Simulation summary

Formula	System	Method	Remark	Result
bare m-HfO2(001) surface	C atom (in C4F4; bonded to F and 2 C) of reacted hexafluorobutadiene (split into C4F4 (on Hf and O) and 2 × F (on Hf)), coverage 0.95 × 10¹⁴ cm⁻²	HSE06 ΔSCF on r2SCAN+rVV10 geometries	not checked against measurements; the surface is metastable, as it has a lower form; other products may be lower; less sure, as electrons probably drifted into a level that the hole pulls down	C 1s ΔBE relative to C bonded to 2 C and F in the isolated gas-phase C4F6 molecule -1.04 eV
adsorbate-free Pd(111)	C atom (bonded to H, 2 C and Hf; one of 5 alike) of intact adsorbed HfCp(NMe2)3, coverage 0.95 × 10¹⁴ cm⁻²	r2SCAN ΔSCF on r2SCAN+rVV10 geometries	not checked against measurements; the hole is probably overscreened in this small cell; a charge-transfer final state, so the main line may lie higher	core-level C 1s binding-energy shift (relative to C bonded to H, 2 C and Hf in gaseous HfCp(NMe2)3, after adding the adsorbate-free surface's work function) 0.47 eV; final-state (screening) part of the C 1s shift (relative to C bonded to H, 2 C and Hf in gaseous HfCp(NMe2)3, after adding the adsorbate-free surface's work function) -1.61 eV
clean wurtzite ZnO(10-10)	C atom (in C3H9Si; bonded to 3 H and Si; C-Si 1.88 Å) of reacted SiMe3Cl (split into C3H9Si (on O) and Cl (on Zn)), coverage 0.75 × 10¹⁴ cm⁻²	HSE06 ΔSCF on r2SCAN+rVV10 geometries	not checked against measurements; other products may be lower	core-level shift (CLS) of C 1s relative to the C atom with 3 H and one Si as nearest neighbors in the free Me3SiCl molecule -0.68 eV
hydroxylated α-Al2O3(0001) termination with 15.3 μ-OH/nm²	C atom (in a molecule with no bond to the surface; bonded to 3 H and Si; one of 3 alike) of intact adsorbed SiMe3(OMe), coverage 0.73 × 10¹⁴ cm⁻²	PBEsol ΔSCF on r2SCAN+rVV10 geometries	not checked against measurements	ΔBE(C 1s) referenced to C with 3 H neighbors and one Si neighbor in gaseous SiMe3(OMe) -0.83 eV